* clean (110) surface of molybdenum, reaction Ru(EtCp)2 → C14H17Ru* + H* (by C-H scission; Ru(EtCp)2 = bis(ethylcyclopentadienyl)ruthenium) at a full inhibitor layer of ethanol (bound by EtOH → C2H5O* + ½ H2; 5.9 per nm²), less one molecule per cell,, 1.54 nm² supercell, gas pressure 10 Pa: transition-state theory on rev-vdW-DF2//r2SCAN+rVV10 (remark: not checked against measurements; the reference layer relaxed to a lower form; with estimated vibrations) Arrhenius activation energy referenced to the adsorbed state at 250 °C 0.87 eV, log10 of the surface reaction rate constant relative to the adsorbed state, k in s⁻¹, T = 250 °C 4.5, log10 of the reverse rate constant in s⁻¹ at 250 °C 1.9, log10 of the reactive uptake coefficient at 250 °C -9.2
* amorphous SiO2 with 4.1×10¹⁴ OH/cm², reaction [C4H7O2]* + HfCl4 → Cl* + [C4H7O2]HfCl3 at a full inhibitor layer of butanoic acid (bound by nPrCOOH + OH* → C4H7O2* + H2O; 3.4 per nm²), 1.45 nm² supercell, gas pressure 10 Pa: transition-state theory on optB88-vdW//r2SCAN+rVV10 (remark: not checked against measurements; an unconfirmed saddle; one patch of a glass that a learned potential made; the slab has a lower form; with estimated vibrations) Arrhenius activation energy referenced to the adsorbed state at 250 °C 1.54 eV, log10 of the surface reaction rate constant relative to the adsorbed state, k in s⁻¹, T = 250 °C -1.8, log10 of the reverse rate constant in s⁻¹ at 250 °C 1.8, log10 of the reactive uptake coefficient at 250 °C -4.0
* a-Si3N4 with 4.3 NH2/nm² and 4.3 NH/nm², reaction RuO4 → RuO4* (in which the surface's Si-N bond parts), 1.16 nm² supercell, gas pressure 10 Pa: transition-state theory on rev-vdW-DF2//r2SCAN+rVV10 (remark: this method missed its lab check on sticking probabilities; an electron probably moves on adsorption; an unconfirmed saddle; its edge-sharing tetrahedra may be unusually reactive; its electronic state is in doubt; one patch of a glass that a learned potential made; the slab has a lower form; with estimated vibrations) Arrhenius activation energy referenced to the adsorbed state at 250 °C 1.05 eV, log10 of the surface reaction rate constant relative to the adsorbed state, k in s⁻¹, T = 250 °C 3.6
* non-crystalline HfO2 with an areal fluorine density of 6.7 atoms nm⁻², reaction aniline → NHPh* + H* (by N-H scission), 1.19 nm² supercell, gas pressure 10 Pa: transition-state theory on optB88-vdW//r2SCAN+rVV10 (remark: r2SCAN+rVV10 missed its lab check on sticking probabilities; includes a rearrangement of the surface; one patch of a glass that a learned potential made; the slab has a lower form; with estimated vibrations) Arrhenius activation energy referenced to the adsorbed state at 250 °C 1.22 eV, log10 of the surface reaction rate constant relative to the adsorbed state, k in s⁻¹, T = 250 °C 0.8, log10 of the site-normalised forward rate (s⁻¹) at 250 °C, reverse step neglected 0.5
* amorphous InGaZnO4 with 6.9×10¹⁴ OH/cm², reaction O-H* + SiMe3(NMe2) → O-SiMe3* + HNMe2 (SiMe3(NMe2) = (dimethylamino)trimethylsilane), 1.16 nm² supercell, gas pressure 10 Pa: transition-state theory on rev-vdW-DF2//r2SCAN+rVV10 (remark: this method missed its lab check on sticking probabilities; one patch of a glass that a learned potential made; the slab has a lower form) Arrhenius activation energy referenced to the adsorbed state at 250 °C 0.67 eV, log10 of the surface reaction rate constant relative to the adsorbed state, k in s⁻¹, T = 250 °C 6.1, log10 of the reverse rate constant in s⁻¹ at 250 °C -0.2, log10 of the reactive uptake coefficient at 250 °C -5.5
* bare W(110), reaction C4H10O3P* + H2O → BuPO3H2 + OH* at a full inhibitor layer of butylphosphonic acid (bound by BuPO3H2 → PC4H10O3* + ½ H2; 5.4 per nm²), 1.48 nm² cell, gas at 10 Pa: transition-state theory on rev-vdW-DF2//r2SCAN+rVV10 (remark: r2SCAN+rVV10 missed its lab check on layers' densities and losses) Arrhenius activation energy referenced to the adsorbed state at 250 °C 1.07 eV, log10 of the surface reaction rate constant relative to the adsorbed state, k in s⁻¹, T = 250 °C 2.8, log10 of the reactive uptake coefficient at 250 °C -14.0
* amorphous Al2O3 with 7.2×10¹⁴ OH/cm², reaction [C4H10O3P]* + Mo(CO)6 → [C4H10O3P]Mo(CO)5* + CO at a full inhibitor layer of butylphosphonic acid (bound by BuPO3H2 + OH* → PC4H10O3* + H2O; 5.4 per nm²), 1.11 nm² supercell, gas pressure 10 Pa: transition-state theory on r2SCAN+rVV10 (remark: not checked against measurements; a higher saddle may lie on the way; from a constrained structure, not a true saddle; one patch of a glass that a learned potential made; the constraint may raise the top; the reference layer relaxed to a lower form; the slab has a lower form; with estimated vibrations) Arrhenius activation energy referenced to the adsorbed state at 250 °C 2.30 eV, log₁₀ of the Arrhenius prefactor for the surface reaction starting from the adsorbed state, in s⁻¹, at 250 °C 12.3, log10 of the surface reaction rate constant relative to the adsorbed state, k in s⁻¹, T = 250 °C -9.9, log10 of the reactive uptake coefficient at 250 °C -22.8
* clean (0001) surface of ruthenium, reaction Hf(NEtMe)4 → C12H31HfN4* + H* (by C-H scission; Hf(NEtMe)4 = tetrakis(ethylmethylamido)hafnium) at a full inhibitor layer of 3-hexyne (bound by hexyne → C6H9* + ½ H2; 3.2 per nm²), less one molecule per cell,, 1.57 nm² supercell, gas pressure 10 Pa: transition-state theory on r2SCAN+rVV10 (remark: not checked against measurements; an unconfirmed saddle; with estimated vibrations) Arrhenius activation energy referenced to the adsorbed state at 250 °C 0.76 eV, log₁₀ of the Arrhenius prefactor for the surface reaction starting from the adsorbed state, in s⁻¹, at 250 °C 9.7, log10 of the surface reaction rate constant relative to the adsorbed state, k in s⁻¹, T = 250 °C 2.5, log10 of the reactive uptake coefficient at 250 °C -11.7
* clean (110) surface of copper, reaction SiMe3(NMe2) → C5H14NSi* + H* (by C-H scission; SiMe3(NMe2) = (dimethylamino)trimethylsilane), 1.08 nm² supercell, gas pressure 10 Pa: transition-state theory on rev-vdW-DF2//r2SCAN+rVV10 (remark: this method missed its lab check on sticking probabilities) Arrhenius activation energy referenced to the adsorbed state at 250 °C 0.92 eV, log10 of the surface reaction rate constant relative to the adsorbed state, k in s⁻¹, T = 250 °C 3.1, log10 of the reverse rate constant in s⁻¹ at 250 °C 4.5, log10 of the reactive uptake coefficient at 250 °C -6.8
* AlN(0001) surface terminated by NH2 on three quarters of the top Al and by NH3 on the remaining quarter, reaction AcOH → C2H3O2* + H* (AcOH = acetic acid), 1.00 nm² supercell, gas pressure 10 Pa: transition-state theory on ωB97M-V//r2SCAN+rVV10 (remark: r2SCAN+rVV10 missed its lab check on sticking probabilities; the polar slab has an unscreened field) Arrhenius activation energy referenced to the adsorbed state at 250 °C 0.02 eV, log10 of the surface reaction rate constant relative to the adsorbed state, k in s⁻¹, T = 250 °C 12.1, log10 of the reverse rate constant in s⁻¹ at 250 °C 11.2, log10 of the site-normalised forward rate (s⁻¹) at 250 °C, reverse step neglected 4.3
* clean TiC (100) facet, reaction HfCl4 → HfCl3* + Cl* at a full inhibitor layer of butanethiol (bound by BuSH → C4H9S* + H*; 2.5 per nm²), 1.21 nm² supercell, gas pressure 10 Pa: transition-state theory on rev-vdW-DF2//r2SCAN+rVV10 (remark: not checked against measurements; an unconfirmed saddle; with estimated vibrations) Arrhenius activation energy referenced to the adsorbed state at 250 °C 0.97 eV, log10 of the surface reaction rate constant relative to the adsorbed state, k in s⁻¹, T = 250 °C 3.7, log10 of the reverse rate constant in s⁻¹ at 250 °C 10.0, log10 of the site-normalised forward rate (s⁻¹) at 250 °C, reverse step neglected 3.6
* clean TiN (100) facet, reaction HfCl4 → HfCl3* + Cl* at a full inhibitor layer of butanal (bound by butanal → C4H7O* + ½ H2; 5.6 per nm²), 1.78 nm² supercell, gas pressure 10 Pa: transition-state theory on r2SCAN+rVV10 (remark: not checked against measurements; an unconfirmed saddle; other bonds change too; with estimated vibrations) Arrhenius activation energy referenced to the adsorbed state at 250 °C 0.04 eV, log₁₀ of the Arrhenius prefactor for the surface reaction starting from the adsorbed state, in s⁻¹, at 250 °C 11.6, log10 of the surface reaction rate constant relative to the adsorbed state, k in s⁻¹, T = 250 °C 11.2, log10 of the reverse rate constant in s⁻¹ at 250 °C 3.9, log10 of the site-normalised forward rate (s⁻¹) at 250 °C, reverse step neglected 1.6
* amorphous WO3 surface bearing 4.1 OH groups per square nanometer, a model of the native oxide on W metal, reaction Mo(CO)6 → Mo(CO)5* + CO, 1.46 nm² supercell, gas pressure 10 Pa: transition-state theory on optB88-vdW//r2SCAN+rVV10 (remark: r2SCAN+rVV10 missed its lab check on sticking probabilities; an approximate top, which may be no true saddle; one patch of a glass that a learned potential made) Arrhenius activation energy referenced to the adsorbed state at 250 °C 1.17 eV, log10 of the surface reaction rate constant relative to the adsorbed state, k in s⁻¹, T = 250 °C 1.9, log10 of the reverse rate constant in s⁻¹ at 250 °C 8.7, log10 of the reactive uptake coefficient at 250 °C -9.1
* bare Ge(100), with buckled dimers (p(2×2)), reaction SiH3Me → SiH2Me* + H* (SiH3Me = methylsilane), 1.28 nm² cell, gas at 10 Pa: transition-state theory on HSE06-D3(BJ)//r2SCAN+rVV10 (remark: r2SCAN+rVV10 missed its lab check on sticking probabilities; a lower path may exist) Arrhenius activation energy referenced to the adsorbed state at 250 °C 0.68 eV, log10 of the surface reaction rate constant relative to the adsorbed state, k in s⁻¹, T = 250 °C 5.8, log10 of the reverse rate constant in s⁻¹ at 250 °C -4.2, log10 of the site-normalised forward rate (s⁻¹) at 250 °C, reverse step neglected 0.2